First-principles data

La₄Pd₁₀In₂₁ [C2/m] by DFT-r2SCAN => states at the Fermi level per eV per atom of its element (La 5d) 0.53, states at the Fermi level per eV per atom of its element (La 4f) 0.076, states at the Fermi level per eV per atom of its element (Pd 4d) 0.16, states at the Fermi level per eV per atom of its element (In 5s) 0.052, states at the Fermi level per eV per atom of its element (In 5p) 0.25
Ba₂Eu₂BiAsO [I4mm] by r2SCAN+rVV10 => states at the Fermi level per eV per atom of its element (Ba 5d) 0.044, states at the Fermi level per eV per atom of its element (Eu 5d) 0.029, states at the Fermi level per eV per atom of its element (Eu 4f) 0.31, states at the Fermi level per eV per atom of its element (Bi 6s) 0.00, states at the Fermi level per eV per atom of its element (Bi 6p) 0.006, states at the Fermi level per eV per atom of its element (As 4s) 0.00
PdInSb [F4̄3m] by DFT-r2SCAN => states at the Fermi level per eV per atom of its element (Pd 4d) 0.21, states at the Fermi level per eV per atom of its element (In 5s) 0.16, states at the Fermi level per eV per atom of its element (In 5p) 0.15, states at the Fermi level per eV per atom of its element (Sb 5s) 0.058, states at the Fermi level per eV per atom of its element (Sb 5p) 0.34
Sc3Zn [P63/mmc] by DFT-r2SCAN => states at the Fermi level per eV per atom of its element (Sc 3d) 0.87, states at the Fermi level per eV per atom of its element (Zn 3d) 0.017